Computed values

Crystal & Space group & Method & Remark & Photon energy at which the direct absorption coefficient reaches 1 μm⁻¹ [eV] & Calculated optical absorption onset relative to Eg [eV] & Photon energy at which the direct absorption coefficient reaches 10 μm⁻¹ [eV] & α at 589 nm (direct transitions only) [per μm] & Theoretical maximum power conversion efficiency of a 0.5 μm thick solar cell from direct absorption [%] \\
\hline
K2NaI3 & Immm & r2SCAN+rVV10 shifted to the HSE06 gap & - & 4.84 & 0.05 & 5.70 & 0.00 & 0.0 \\
Li3SmDy2S6 & No. 12 & r2SCAN shifted to the HSE06 gap & 4f levels left out & 3.76 & 0.98 & 3.83 & 0.00 & 0.3 \\
La2P4O13 & No. 20 & r2SCAN shifted to the HSE06 gap & - & 7.39 & 0.01 & 7.65 & 0.00 & 0.0 \\
Na2HfSi2O7 & No. 2 & r2SCAN shifted to the HSE06 gap & - & 7.24 & 0.77 & 7.70 & 0.00 & 0.0 \\
Sr2Ti3O8 & No. 12 & r2SCAN shifted to the HSE06 gap & - & 4.71 & 0.22 & 4.84 & 0.00 & 0.0 \\
Zr(O2)(SO4) & No. 62 & r2SCAN shifted to the HSE06 gap & - & 5.10 & 0.93 & 6.01 & 0.00 & 0.0 \\
NaMgBr3 & P-6c2 & r2SCAN+rVV10 shifted to the HSE06 gap & - & 5.46 & 0.02 & 6.33 & 0.00 & 0.0 \\
K2Ca2PoO6 & No. 12 & r2SCAN shifted to the HSE06 gap & - & 3.65 & 0.44 & 3.84 & 0.00 & 0.8 \\
Tm5As2O10Cl & No. 12 & r2SCAN shifted to the HSE06 gap & 4f levels left out & 4.26 & 0.14 & 4.38 & 0.00 & 0.0 \\
CsPO2Cl2 & No. 62 & r2SCAN shifted to the HSE06 gap & - & 6.82 & 0.49 & 7.30 & 0.00 & 0.0 \\
FrOH·H2O & No. 36 & r2SCAN shifted to the HSE06 gap & - & 5.69 & 0.20 & 7.10 & 0.00 & 0.0 \\
FrGd2F7 & No. 65 & r2SCAN shifted to the HSE06 gap & - & 8.67 & 0.32 & 8.84 & 0.00 & 0.0 \\
double perovskite NiMnSc2O6 & - & r2SCAN+U shifted to the HSE06 gap & - & 3.38 & 0.25 & 3.42 & 0.00 & 1.7 \\
CmTaO4 & P2/c & r2SCAN shifted to the HSE06 gap & - & 5.49 & 0.23 & 5.64 & 0.00 & 0.0 \\
Th2H2TeS2 & No. 166 & r2SCAN+rVV10 shifted to the HSE06 gap & - & 3.47 & 0.06 & 3.57 & 0.00 & 1.4 \\
tetragonal CsPb2Br5 & I4/mcm & r2SCAN shifted to the HSE06 gap + SOC & - & 3.47 & 0.20 & 3.65 & 0.00 & 1.3 \\
C10H12ClN3O & No. 2 & r2SCAN+rVV10 shifted to the HSE06 gap & - & 4.17 & 0.04 & 4.24 & 0.00 & 0.0 \\
K2Li2SeS & No. 99 & r2SCAN shifted to the HSE06 gap & - & 3.85 & 0.06 & 4.60 & 0.00 & 0.2 \\
ZnSeO4 & No. 82 & r2SCAN shifted to the HSE06 gap & - & 5.79 & 0.48 & 6.17 & 0.00 & 0.0 \\
C10H10BaO8S2 & C2/c & r2SCAN+rVV10 shifted to the HSE06 gap & - & 3.79 & 0.00 & 3.79 & 0.00 & 0.3 \\
C3H12N12O2 & No. 2 & r2SCAN+rVV10 shifted to the HSE06 gap & - & 4.49 & 0.04 & 4.49 & 0.00 & 0.0 \\
Sr3MgNb2O9 & No. 164 & r2SCAN shifted to the HSE06 gap & - & 4.82 & 0.56 & 5.09 & 0.00 & 0.0 \\
Rb3WO3F3 & No. 146 & r2SCAN shifted to the HSE06 gap & - & 6.28 & 0.12 & 6.36 & 0.00 & 0.0 \\
AcPdTaO6 & No. 163 & r2SCAN shifted to the HSE06 gap & - & 3.51 & 0.03 & 3.80 & 0.00 & 1.2 \\
La(OH)2Cl & No. 62 & r2SCAN shifted to the HSE06 gap & - & 6.61 & 0.28 & 6.92 & 0.00 & 0.0 \\
SrFeSbO5 & C2/c & r2SCAN+U shifted to the HSE06 gap & - & 4.28 & 0.29 & 4.64 & 0.00 & 0.0 \\
In2ZrBr2Cl4 & No. 12 & r2SCAN+rVV10 shifted to the HSE06 gap & - & 3.45 & 0.37 & 3.63 & 0.00 & 1.5 \\
CuSeO4 & No. 2 & r2SCAN shifted to the HSE06 gap & - & 4.13 & 0.06 & 4.19 & 0.00 & 0.0 \\
Sr6CdSn(BO3)6 & R-3 & r2SCAN shifted to the HSE06 gap & - & 6.22 & 0.65 & 6.94 & 0.00 & 0.0 \\
Dion–Jacobson CsBiNb2O7 & - & r2SCAN shifted to the HSE06 gap & - & 4.36 & 0.41 & 4.76 & 0.00 & 0.0 \\
C7H5BrO2 & No. 14 & r2SCAN+rVV10 shifted to the HSE06 gap & - & 3.26 & 0.06 & 3.32 & 0.00 & 2.4 \\
In3SBr7 & No. 156 & r2SCAN+rVV10 shifted to the HSE06 gap & - & 3.37 & 0.08 & 3.99 & 0.00 & 1.8 \\